First-principles data

BSiAsN4 (space group R3); DFT (PBEsol); lowest optical-branch frequency at the BZ center (negative for an imaginary mode): 98.44 cm-1
CoMgGe (space group P4/nmm); PET-OMAD-S (machine-learned potential); lowest optical-branch frequency at the BZ center (negative for an imaginary mode): 138.6 cm-1
MgPb3S4 (space group R-3m); DFT (r2SCAN); lowest optical-branch frequency at the BZ center (negative for an imaginary mode): 37.74 cm-1; average lattice thermal conductivity at room temperature: 1.121 W/mK; in-plane (⊥ c) lattice thermal conductivity at room temperature: 1.023 W/mK; c-axis lattice thermal conductivity at room temperature: 1.316 W/mK; average lattice thermal conductivity of the isotopically pure crystal at room temperature: 1.122 W/mK
SnCdSe (space group P3m1); DFT (PBEsol); lowest optical-branch frequency at the BZ center (negative for an imaginary mode): 75.13 cm-1
Na2LiRbSeS (space group Imm2); MACE-MPA-0 (machine-learned potential); lowest optical-branch frequency at the BZ center (negative for an imaginary mode): -126.9 cm-1
CdHOBr (space group P63mc), +4.5% biaxial strain parallel to (0001); DFT (r2SCAN); lowest optical-branch frequency at the BZ center (negative for an imaginary mode): 39.26 cm-1; mean high-frequency relative permittivity: 3.882; n_avg (long-wavelength limit, mean over directions): 1.970; double refraction (ne − no): -0.037
KRbO (space group P42/mmc); PET-OMAD-S+D3(BJ) (machine-learned potential); lowest optical-branch frequency at the BZ center (negative for an imaginary mode): 41.91 cm-1
Ag2ZrF6 (space group P-31m); DFT (PBEsol); lowest optical-branch frequency at the BZ center (negative for an imaginary mode): 36.23 cm-1; mean high-frequency relative permittivity: 2.891; n_avg (long-wavelength limit, mean over directions): 1.700; double refraction (ne − no): 0.003
Pb2Ti3O8 (space group C2/m), +1.5% biaxial strain in the (010) plane; DFT (r2SCAN); lowest optical-branch frequency at the BZ center (negative for an imaginary mode): 68.79 cm-1; mean high-frequency relative permittivity: 5.457; n_avg (long-wavelength limit, mean over directions): 2.336
zinc-blende MgSe (space group F-43m), +1.5% biaxial strain parallel to (111); DFT (PBEsol); lowest optical-branch frequency at the BZ center (negative for an imaginary mode): 263.2 cm-1; average lattice thermal conductivity at room temperature: 19.45 W/mK; in-plane (⊥ c) lattice thermal conductivity at room temperature: 19.89 W/mK; c-axis lattice thermal conductivity at room temperature: 18.55 W/mK; average lattice thermal conductivity of the isotopically pure crystal at room temperature: 20.89 W/mK
PdHfHg (space group P4/nmm); hybrid DFT (HSE06); lowest optical-branch frequency at the BZ center (negative for an imaginary mode): 54.64 cm-1
CsH2I (space group Pmmn), (001)-plane biaxial strain: +2.4%, cell clamped out of plane; DFT (r2SCAN); lowest optical-branch frequency at the BZ center (negative for an imaginary mode): -153.1 cm-1; mean high-frequency relative permittivity: 2.571; n_avg (long-wavelength limit, mean over directions): 1.603